Simulation summary

Task: estimate the r²SCAN+rVV10 result for a neutral Sb atom on Si's site in clean Si(001)-2×1, calculated in a cell of four dimers (1.18 nm² cell).
Answer: mean length of the Sb atom's bonds to the host (in the sixth atomic layer) 2.56 Å and mean length of the Sb atom's bonds to the host (in the ninth atomic layer) 2.55 Å